{"formula": "Ga2GeTe(110)", "sg": "I-42d, no. 122", "case": "12.6 Å thick", "xc": "LDA", "ionisation energy [eV]": 4.78}
{"formula": "CoPtNi6", "sg": "P-6m2", "case": "neutral Ni vacancy (site 2 of 2), 24-atom cell", "xc": "LDA", "DOS near EF (about ±0.4 eV) [states/eV per atom]": 1.525, "spin polarization around the Fermi energy [%]": -62.76, "total magnetic moment per cell [Bohr magnetons]": 17.21, "largest on-site spin moment [Bohr magnetons]": 1.824}
{"formula": "AlMoNb2C2", "sg": "P3m1, no. 156", "case": "neutral Nb vacancy (site 4 of 4), 48-atom cell, chemical potentials of the pure elements", "xc": "HSE06", "remark": "doubtful: it includes the strain energy of another functional's geometry", "E_form [eV]": 5.75}
{"formula": "In7AlAs3Sb5", "sg": "P3m1", "xc": "r2SCAN", "lattice parameter along the a axis [Å]": 4.471, "lattice constant c [Å]": 29.49}
{"formula": "Ga3In2AsSb4(11-20)", "sg": "R3m, no. 160", "case": "6.6 Å thick", "xc": "HSEsol", "ionisation energy [eV]": 5.06}
{"formula": "Ba2SrMg3O6", "sg": "C2", "xc": "LAK", "calculated band gap Eg [eV]": 3.71}
{"formula": "SrIr2CuGa4", "sg": "R-3m", "case": "(11-20) surface, 10.6 Å film", "xc": "HSE06", "vacuum work function [eV]": 4.07}
{"formula": "AgBa3Sb2O9", "sg": "P-3m1, no. 164", "case": "neutral Ag-on-Sb antisite, supercell of 45 atoms", "xc": "r2SCAN", "remark": "doubtful: a missing or small moment may come from starting with too little spin, or none", "DOS near EF (about ±0.4 eV) [states/eV per atom]": 0.192}
{"formula": "Sc6ZnAl5", "sg": "Cmmm", "xc": "r2SCAN", "lattice parameter along the a axis [Å]": 4.752, "b [Å]": 14.26, "lattice constant c [Å]": 6.753, "ρ [g cm⁻³]": 3.411, "mean nearest-neighbor separation [Å]": 2.897, "shortest interatomic contact [Å]": 2.883}
{"formula": "Zr2Ti3Ge4", "sg": "P21/c", "case": "(100) surface, 13.0 Å film", "xc": "HSE06", "vacuum work function [eV]": 4.79}
{"formula": "Ba4AsSe2", "sg": "Cmcm, no. 63", "case": "Al replacing As, 16.7% Al substitution", "xc": "r2SCAN", "DOS near EF (about ±0.4 eV) [states/eV per atom]": 0.545}
{"formula": "AlCe3C", "sg": "Pm-3m, no. 221", "xc": "PBEsol", "DOS near EF (about ±0.4 eV) [states/eV per atom]": 2.854, "spin polarization around the Fermi energy [%]": 23.15, "largest on-site spin moment [Bohr magnetons]": 0.291}
{"formula": "ZrSHBr", "sg": "R3m", "case": "sheet, 4 layers", "xc": "rVV10", "cleaving energy [J/m²]": 0.62}
{"formula": "Rh4YCe3P4", "sg": "C2, no. 5", "xc": "PBEsol", "atomic volume [Å³/atom]": 18.5}
{"formula": "CdRbGeAs2", "sg": "P-1, no. 2", "xc": "HSE06", "formation energy per atom [eV atom⁻¹]": -0.37}
{"formula": "AuAg3Ca2Si2S8", "sg": "P2, no. 3", "xc": "PBEsol", "E_onset (α = 10 μm⁻¹) [eV]": 2.394, "optical reflectivity at a wavelength of 589 nm [%]": 28.01, "index of refraction at 589 nm": 3.238, "589 nm extinction coefficient": 0.176, "index of refraction at 193 nm": 2.072, "193 nm extinction coefficient": 1.815}